{"compound": "Bi2 Sc3 V3", "space_group": "Amm2", "system": "external pressure of 2 GPa", "method": "DFT (PBE)", "remark": "doubtful", "density of states N(E) averaged over approximately EF ± 0.2 eV [states/eV per atom]": 1.151}
{"compound": "Br2 Ge3 I4", "space_group": "P-3m1", "system": "-1% (0001) biaxial strain", "method": "optB88-vdW", "strain energy per atom [meV/atom]": 1.037, "mean biaxial stress (tension positive) [GPa]": -0.469}
{"compound": "N3 Ti1 Zr2", "space_group": "P2_1/m", "system": "-1% (010) biaxial strain", "method": "DFT (PBEsol)", "average volume per atom [A^3/atom]": 10.9}
{"compound": "ordered CsSnBr1.5I1.5", "space_group": "Cmmm", "system": "-1% uniaxial deformation along [100]", "method": "DFT (PBEsol)", "average volume per atom [A^3/atom]": 42.0}
{"compound": "Fe1 Hf1 O6 Sr2", "space_group": "Fm-3m", "system": "without spin polarization", "method": "DFT (PBE)", "a-axis length [Å]": 7.903, "D_calc [g/cm^3]": 6.802, "mean NN distance [Å]": 2.089}
{"compound": "Ba2 O6 Pb1 Sn1", "space_group": "P4/mmm", "system": "P4/mmm ordered phase, 67% dissimilar pairs", "method": "DFT (r2SCAN)", "energy relative to the ordered Fm-3m structure [meV/atom]": 3.710}
{"compound": "ordered PbZr0.5Ti0.5O3", "space_group": "I4mm", "method": "hybrid DFT (HSE06)", "calculated lowest direct band-gap energy E_dir [eV]": 4.333}
{"compound": "Hg6 S1 Se2 Te3", "space_group": "P3m1", "method": "HSEsol", "calculated energy gap [eV]": 0.00}